{"compound": "Ti2V4O9", "space_group": "C2/c", "system": "(11-2) surface", "method": "r2SCAN+U+rVV10", "E_surf [J/m²]": 1.87}
{"compound": "ThFe3Al2", "space_group": "Cmmm", "system": "(201) face", "method": "DFT (r2SCAN)", "work function [eV]": 3.77}
{"compound": "Ti2In2N", "space_group": "R-3m", "system": "temperature: 1600", "method": "PET-MAD, by classical dynamics at 300 K", "linear expansion coefficient α at room temperature from uMLIP molecular dynamics [ppm/K]": 10.6}
{"compound": "K2CuP", "space_group": "Cmcm", "method": "hybrid DFT (HSE06)", "calculated band gap [eV]": 1.88}
{"compound": "RbCrUO6", "space_group": "P21/c", "method": "r2SCAN+U", "net magnetic moment μ [Bohr magnetons per atom]": 0.00}
{"compound": "SnSi29N40", "space_group": "Pm", "method": "DFT (r2SCAN)", "compression modulus [GPa]": 248}
{"compound": "YFeB4", "space_group": "Pbam", "method": "DFT (r2SCAN)", "enthalpy of formation [eV atom⁻¹]": -0.59}
{"compound": "Ta3Mo", "space_group": "Immm", "system": "(015) face", "method": "DFT (r2SCAN)", "work function [eV]": 4.04}